DFT results

* Cs2TlVSe4(100) surface (I-42m), 4.2 Å slab: r²SCAN+D3(BJ) specific surface energy 0.28 J/m²